First-principles data

compound; symmetry; system; method; result
Sr2Co3O8; R-3m; -; r2SCAN; average volume per atom 12.1 Å3/atom
(131) monoclinic ScY5N6 surface; C2/m; -; band alignment in G0W0 (on r²SCAN's bands); "ionisation potential of the most stable crystal face from one-shot GW 4.10 eV; EA (G0W0, most stable surface) 2.98 eV"
MnIrAl2; P4/mmm; (110) surface; r2SCAN; WF 4.70 eV
monoclinic ZnC4N2H14Br4; P21/c; -; r²SCAN+D4; K0 21 GPa
(100) orthorhombic Zr3N2 surface; Fddd; -; r²SCAN+rVV10; WF 3.12 eV
Mg2Sn2Sb3P; C2; -; HSE06; calculated direct gap Eg^dir 1.10 eV
HgAl4P4Se; R3m; -; r²SCAN+rVV10; "rigidity modulus 41 GPa; Young's modulus of elasticity 105 GPa"
orthorhombic Sn3In3IrNi5; Pmm2; -; r2SCAN; enthalpy of formation -0.22 eV per atom